Simulation summary

Calculations on an Bi atom occupying an Ru site in amorphous Ru$_{80}$P$_{20}$ (averaged over the different sites) with PBEsol on r²SCAN geometries (remark: not checked against measurements; a learned potential made the glass; some hops end in hardly any well; only 2 sites gave a value; sites were chosen for an easy hop of the host's atom) yield a barrier to jump into a neighbouring Ru vacancy of 0.50 eV.